Calculated properties

compound, space group, theory, result
Zr2NiAl8, P4/mmm, r2SCAN, minimum nickel–aluminum bond distance d_min 2.43 Å; Al–Al nearest-neighbor distance 2.63 Å; minimum zirconium–aluminum bond distance d_min 2.86 Å
monoclinic F12Pd3Rb2Zn, C2/m, r2SCAN, volume per atom 17 Å³ per atom
monoclinic NiCrO4·H2O, C2/c, r2SCAN+U, average partial charge on nickel by Bader partitioning 1.44 e; average partial charge on chromium by Bader partitioning 2.22 e; average partial charge on oxygen by Bader partitioning -0.99 e; average partial charge on hydrogen by Bader partitioning 0.65 e
monoclinic C5H4CuNS, C2/c, r2SCAN+rVV10, volume per atom 11 Å³ per atom
tetragonal Cd4MgO5, I-4, r2SCAN, Mg-site Vzz 0.055 ×10²¹ V/m²; asymmetry parameter η of the Mg EFG tensor 0.00; magnitude of CQ(Mg) 0.263 MHz; maximum magnesium nuclear quadrupole resonance (NQR) frequency 0.079 MHz; Cd-site Vzz 2.58 ×10²¹ V/m²; asymmetry parameter η of the Cd EFG tensor 0.68
RbTl2UCl6, R3, r2SCAN+U, volume per atom 36 Å³ per atom
trigonal Co2La6Pt, P-31m, r2SCAN+rVV10, "Drude plasma frequency 3.06 eV; rms Fermi velocity ⟨v_F²⟩^(1/2) 3.64 ×10⁵ m/s; bulk resistivity × electron mean free path 20.4 ×10⁻¹⁶ Ω m²; ωp,min 2.97 eV; largest principal value of ωp 3.23 eV; resistivity–mean free path product along the best axis 17.8 ×10⁻¹⁶ Ω m²"
tetragonal PdRhZn6, P4/mmm, r2SCAN, N_4d(EF) of Rh in states/(eV·Rh atom) 0.59; N_4d(EF) of Pd in states/(eV·Pd atom) 0.19; N_3d(EF) of Zn in states/(eV·Zn atom) 0.010
orthorhombic NiPtSr2, Amm2, r2SCAN, absorptive part of the interband relative permittivity at 3 eV 8.2; absorptive part of the interband relative permittivity at 5 eV 5.2
tetragonal Al2CuSc3, P4/mmm, r2SCAN, minimum scandium–copper bond distance d_min 2.79 Å; minimum scandium–aluminum bond distance d_min 2.95 Å
orthorhombic BeCsCuS2, Cmme, HSE06, calculated direct gap Eg^dir 2.88 eV; calculated Eg^SOC 2.85 eV
Ag2MnSiS4, I-42m, r2SCAN, volume per atom 21 Å³ per atom